{"formula": "Ti2Zn3Al3", "sg": "Pmmm, No. 47", "case": "spin-orbit: if heavy", "xc": "r²SCAN", "line resistivity at 8 nm linewidth and 300 K (square cross-section, r2SCAN with any spin-orbit coupling correction) [micro-ohm cm]": 25.4}
{"formula": "YNbB4", "sg": "Pbam, No. 55", "xc": "r²SCAN", "line resistivity at 8 nm linewidth and 300 K (square cross-section, r2SCAN with any spin-orbit coupling correction) [micro-ohm cm]": 57.5, "electron momentum relaxation time at 300 K (Drude model) [fs]": 28.3, "electrical resistivity due to phonon scattering at 77 K in the Ziman approximation, using r2SCAN with any correction for spin-orbit interaction [micro-ohm cm]": 2.89, "unscreened plasma frequency ωp from the r²SCAN functional [eV]": 1.97, "phonon-limited TCR at 300 K (r2SCAN, including any SOC correction) [% per K]": 0.487, "ratio of worst-direction to best-direction resistivity in r2SCAN, after any SOC correction": 2.47}
{"formula": "Sc4AsSe3", "sg": "I4/mmm, No. 139", "xc": "r²SCAN", "line resistivity at 8 nm linewidth and 300 K (square cross-section, r2SCAN with any spin-orbit coupling correction) [micro-ohm cm]": 30.4, "τ_Drude (300 K, r2SCAN, SOC-corrected where applicable) [fs]": 8.2, "electrical resistivity due to phonon scattering at 77 K in the Ziman approximation, using r2SCAN with any correction for spin-orbit interaction [micro-ohm cm]": 4.07, "r2SCAN plasma energy including any spin-orbit correction [eV]": 4.63, "phonon-limited TCR at 300 K (r2SCAN, including any SOC correction) [% per K]": 0.364, "resistivity anisotropy ρ_max/ρ_min": 2.51}
{"formula": "Sc3Se4", "sg": "Cmmm, No. 65", "xc": "r²SCAN", "line resistivity at 8 nm linewidth and 300 K (square cross-section, r2SCAN with any spin-orbit coupling correction) [micro-ohm cm]": 48.1, "τ_Drude (300 K, r2SCAN, SOC-corrected where applicable) [fs]": 14.8, "phonon contribution to the electrical resistivity at 77 K (Ziman formula) [micro-ohm cm]": 3.59, "r2SCAN plasma energy including any spin-orbit correction [eV]": 3.40, "phonon-limited TCR at 300 K (r2SCAN, including any SOC correction) [% per K]": 0.373, "ratio of worst-direction to best-direction resistivity in r2SCAN, after any SOC correction": 1.12}
{"formula": "YB2C2", "sg": "P4/mbm, No. 127", "case": "spin-orbit: if heavy", "xc": "r²SCAN", "line resistivity at 8 nm linewidth and 300 K (square cross-section, r2SCAN with any spin-orbit coupling correction) [micro-ohm cm]": 34.7}
{"formula": "K3Tc4O12", "sg": "Im-3m, No. 229", "case": "spin-orbit: if heavy", "xc": "r²SCAN", "line resistivity at 8 nm linewidth and 300 K (square cross-section, r2SCAN with any spin-orbit coupling correction) [micro-ohm cm]": 12.5}
{"formula": "LiMgTi4N6", "sg": "Pmmm, No. 47", "case": "spin-orbit: if heavy", "xc": "r²SCAN", "line resistivity at 8 nm linewidth and 300 K (square cross-section, r2SCAN with any spin-orbit coupling correction) [micro-ohm cm]": 50.2}
{"formula": "Zr6Al3BC7", "sg": "R3m, No. 160", "case": "spin-orbit: if heavy", "xc": "r²SCAN", "line resistivity at 8 nm linewidth and 300 K (square cross-section, r2SCAN with any spin-orbit coupling correction) [micro-ohm cm]": 48.5}
{"formula": "Sc4ZrN5", "sg": "I4/m, No. 87", "case": "spin-orbit: if heavy", "xc": "r²SCAN", "line resistivity at 8 nm linewidth and 300 K (square cross-section, r2SCAN with any spin-orbit coupling correction) [micro-ohm cm]": 28.4}
{"formula": "CuAl3Se", "sg": "R-3m, No. 166", "case": "spin-orbit: if heavy", "xc": "r²SCAN", "line resistivity at 8 nm linewidth and 300 K (square cross-section, r2SCAN with any spin-orbit coupling correction) [micro-ohm cm]": 80.9}
{"formula": "Nb2CH", "sg": "P3m1, No. 156", "case": "spin-orbit: if heavy", "xc": "r²SCAN", "line resistivity at 8 nm linewidth and 300 K (square cross-section, r2SCAN with any spin-orbit coupling correction) [micro-ohm cm]": 25.1}
{"formula": "CaCu2Al", "sg": "R-3m, No. 166", "xc": "r²SCAN", "line resistivity at 8 nm linewidth and 300 K (square cross-section, r2SCAN with any spin-orbit coupling correction) [micro-ohm cm]": 30.3, "τ_Drude (300 K, r2SCAN, SOC-corrected where applicable) [fs]": 10.2, "electrical resistivity due to phonon scattering at 77 K in the Ziman approximation, using r2SCAN with any correction for spin-orbit interaction [micro-ohm cm]": 3.47, "r2SCAN plasma energy including any spin-orbit correction [eV]": 4.70, "phonon-limited TCR at 300 K (r2SCAN, including any SOC correction) [% per K]": 0.364, "ratio of worst-direction to best-direction resistivity in r2SCAN, after any SOC correction": 1.28}